gadolinium–scandium co-doped tetragonal Hf0.5Zr0.5O2 (P42/nmc), on 6.25% and 6.25% of cation sites respectively, with 3.12% of O sites vacant as compensation, unstressed, disorder represented by a single Hf14Zr14Gd2Sc2O62 quasirandom cell / r²SCAN+rVV10 (remark: the tetragonal cell is distorted, and is tetragonal only on average) / density 8.039 g/cm³ / effective phonon frequency of the polar modes 237 cm^-1